DFT results

Formula & Symmetry & Case & Functional & E$_{vac}$ − E$_F$ [eV] \\
\hline
Au5CuSn6 & C2/m & (100) surface, 19.8 Å film & r²SCAN & 4.7 \\
Re$_3$Ni & - & (0001) thin film, about 9 Å thick, with Pt for the outermost Ni & PW91 & 5.1 \\
(11-20) Ti$_2$Pt$_2$GeSi surface & R3m & 4.2 Å film & LDA & 4.2 \\
(010) NiAgCu$_4$ surface & Cm & 7.4 Å film & RPBE & 4.1 \\